r²SCAN+D4 predicts that ZrCl3 in P-62m, hexagonal has a wavenumber of the softest optical phonon of 64 1/cm, a highest zone-centre phonon wavenumber with the longitudinal-optical (LO) correction of 352 1/cm, a total hyperbolic bandwidth of 60 1/cm and a lowest IR-active phonon frequency of 103 1/cm.
r²SCAN+rVV10 gives LiSb5S8 in P-1 a wavenumber of the softest optical phonon of 32 1/cm and a highest zone-centre phonon wavenumber with the longitudinal-optical (LO) correction of 412 1/cm.